According to HSE06 on r2SCAN geometries, a Ga atom (bonded to 4 O; 3.47 Å from the defect) at interstitial H (charge +1; as a hydroxyl; nearest metals Ga at 2.6 Å, Zn at 2.7 Å, In at 2.7 Å, In at 3.0 Å and In at 3.0 Å) in amorphous InGaZnO₄ generated with a cooling rate of 270 K/ps (remark: such values missed their lab check; a learned potential made the glass; includes a lasting rearrangement of the glass) has a ⁷¹Ga C_Q of 10.0 MHz. According to DFT (r2SCAN), ZnO (P63mc) with Si on 6.25% of the Zn sites (2.6×10²¹ cm⁻³) (periodic array of neutral dopants, at the undoped r2SCAN lattice, no spin-orbit coupling) (remark: not checked against measurements) has an rms electron–impurity matrix element times supercell volume at momentum transfer 0.60 Å⁻¹, 1.05 eV from the band edge of 50 eV Å³. At the hybrid DFT (HSE06) level, a Ti interstitial defect in Si (ground-state structure at each charge state q) shows a charge-state +2 relaxation volume, Fermi level pinned to the valence band edge of 10.9 Å^3, a relaxation volume ΔV_rel of the +2 charge state, Fermi energy at the conduction band edge of 5.2 Å^3, a biaxial strain coefficient of the formation energy ((001) plane, tensile strain positive) in charge state +2, Fermi energy at the valence-band maximum of -84 meV/%, a lowest slope of formation energy vs. tensile strain among defect orientations, uniaxial stress along [110], charge +2, Fermi level at the valence band maximum of -41 meV/% and a maximum strain derivative of the defect formation energy over orientations, uniaxial tension along [110], charge state +2, Fermi level at the VBM of -37 meV/%. At the RPBE//rev-vdW-DF2 level, dissociation of adsorbed Ru(cyclo[CCHCHCHCHCH]) into Ru* and cyclo[CCHCHCHCHCH]* on Ru(101̄5) (remark: this method puts whole depositions too far uphill) shows a ΔE_r (each adsorbed species calculated separately) of 0.08 eV. According to ωB97M-V/SMD//B3LYP-D4 with 12 explicit outer waters, the aqueous [Ru(C₃H₄N₂)(OH)(H₂O)₄]²⁺ ion (octahedral, doublet, ligand bound by 1 ring N, protonated at ring N; ligand, in any protonation state: pyrazole) has a summed IAO partial charge of the outer waters of 0.47 e. According to HSE06 ΔSCF on r2SCAN+rVV10 geometries, a C atom (in C4H10AlO; bonded to H, O and 2 C) of the adsorbed product of the step O-H* + AlMe2(OiPr) → O-AlMe(OiPr)* + CH4 on surface-hydroxylated (0001) α-Al₂O₃ (areal density of bridging OH = 15.3 nm⁻²) (adsorbed at an areal density of 0.73/nm²) (remark: not checked against measurements; the product may have lower forms) has an E_B(C 1s) − E_B(C 1s of C bonded to H, O and 2 C in gaseous AlMe2(OiPr)) of -1.46 eV. According to hybrid DFT (HSE06), a H interstitial defect neighboring P replacing C in 4H-SiC (4H polytype, charge +1, spin 1/2, on the hexagonal site of C, about Cs symmetry, nucleus: H with 1 P at 1.72 Å and 1 Si at 1.95 Å, part of the defect and with the most spin) (remark: this charge is never the stable one) has a ¹H Fermi contact coupling of 797 MHz, a ¹H anisotropic hyperfine constant b (A∥ = a + 2b) of 2.15 MHz, a Voronoi atomic spin population ρ of 0.373 electrons, a l = 0 projected spin population in the atom's PAW sphere of 0.206 electrons and a p-orbital spin population in the atom's PAW sphere of 0.001 electrons. At the r2SCAN+rVV10 on rev-vdW-DF2 geometries level, an ordered monolayer of the phosphonic acid C10H6F17O3P (R-PO(OH)2 → RPO3H* + H*, R = 1H,1H,2H,2H-perfluorodecyl, H* on a surface anion) on bare monoclinic HfO₂(001) substrate (2-molecule cell, 2.53 molecules/nm²) (remark: not checked against measurements; protons moved, so the layer isn't quite the equation's product; includes a rearrangement of the surface) shows a reaction energy per molecule relative to the uncoated surface and gas-phase molecules (negative = favorable) of -5.15 eV. According to DFT (r2SCAN), cubic indium phosphide (InP) (F4̄3m) (under (001)[110] shear, all other stress components relaxed) has a volume strain ε_V under 1.4% applied shear strain of 0.0 %, a volume strain ε_V under 3.5% applied shear strain of 0.0 %, a volume strain ε_V under 7% applied shear strain of -0.1 %, a volume strain ε_V under 10.5% applied shear strain of -0.2 %, a volume strain ε_V under 14% applied shear strain of -0.3 % and a volume strain ε_V under 17.5% applied shear strain of -0.4 %. According to optB88-vdW//r2SCAN+rVV10, the reaction O-H* + Ru(EtCp)2 → O-Ru(EtCp)* + EtCpH (Ru(EtCp)2 = bis(ethylcyclopentadienyl)ruthenium) at a full inhibitor layer of hexamethyldisilazane (bound by SiMe3(NHSiMe3) + H* → SiC3H9* + SiC3H11N; 2.8 per nm²) on amorphous SiO2 with 4.1 OH per nm² (1.45 nm² cell) (remark: not checked against measurements; from a constrained structure, not a true saddle; one patch of a glass that a learned potential made; the slab has a lower form) has a saddle-point energy relative to the isolated reactants of 4.59 eV and an activation energy from the adsorbed state of 5.40 eV. At the ωB97X-D3(BJ) level, gaseous BClBr2⁻ (doublet, anion of: dibromochloroborane) shows a Hirshfeld partial charge on boron of -0.15 e, a Hirshfeld partial charge on chlorine of -0.26 e, a Hirshfeld partial charge on each bromine atom of -0.29 e, a Hirshfeld spin population on the B atom of 0.66, a Hirshfeld spin population on the Cl atom of 0.11 and an unpaired spin population on each bromine from Hirshfeld analysis of 0.11. According to DFT (r2SCAN), Sr-Hf co-doped wurtzite GaN with 25% Sr and 25% Hf on the cation sites (relaxed lattice parameters and positions (zero stress), one Ga₂₄Sr₁₂Hf₁₂N₄₈ SQS, no configurational averaging) (remark: not checked against measurements) has a stiffened longitudinal acoustic velocity along c of 5.16 km s⁻¹. According to r2SCAN+rVV10, polar o-HfO₂ with 6.25% of the cations replaced by La and 1.56% of the O sites left vacant as compensation (fully relaxed, one Hf₃₀La₂O₆₃ special quasirandom structure (SQS), single-domain, x_1 along the long axis and x_3 along P, with P referenced to fluorite) (remark: not checked against measurements) has a piezoelectric strain constant d33 of -2.3 pm/V, a piezoelectric strain constant d31 of -2.8 pm/V, a piezoelectric strain constant d32 of -2.2 pm/V, a piezoelectric strain constant d15 of -3.5 pm/V, a piezoelectric strain constant d24 of 6.3 pm/V and a substrate-clamped piezoelectric response d33,f along c of -3.93 pm/V. At the PBEsol ΔSCF on r2SCAN geometries level, a H interstitial defect neighboring an As-site vacancy in CuAu-I ordered GaInAs₂ (In and Ga in alternate (001) planes (the real alloy is mostly random), charge +2, atom: In with 1 H at 2.02 Å and 3 As at 2.61 to 2.66 Å, 2.0 Å from the defect) (remark: such values missed their lab check, which had only other elements; one k-point can split like atoms by about 0.3 eV) shows an In 3d core-level shift (CLS) referenced to the ideal bulk crystal of 0.58 eV. According to ωB97X-D3(BJ), the gas-phase reaction MoOF4 + B(OH)(OSiH3)2 → Mo(OB(OSiH3)2)(OH)F4 (second reactant: a molecular model of boron's hydroxyl; surface modeled: silica) has a change in entropy from reactants to products at 298 K and 1 bar of -177.6 J/(mol K) and a change in zero-point energy on reaction of 1.8 kJ mol⁻¹. At the a mean-field microkinetic model on optB88-vdW//rev-vdW-DF2 (worse than guessing on published processes) level, thermal ALD of TiSi2 on Si-terminated C54-TiSi2(111) from TiCpCl3, then SiH3Cl (doses: 10 Pa for 2 s then 100 Pa for 10 s, with 5 s purges) (remark: this model missed its lab check; the model has no sink for the precursor's carbon, so any that stays limits growth; saturation is unsure, as dense layers rebuild the surface; no growth of TiSi2, with solid SiC favoured; that may be false, as this functional puts deposition too far uphill) shows a net GPC (Si, 200 °C) of 0.00 atoms/nm², a net GPC (Ti, 200 °C) of 0.00 atoms/nm², a net GPC (Si, 300 °C) of 0.00 atoms/nm², a net GPC (Ti, 300 °C) of 0.00 atoms/nm², a net GPC (Si, 400 °C) of 0.00 atoms/nm² and a net GPC (Ti, 400 °C) of 0.00 atoms/nm².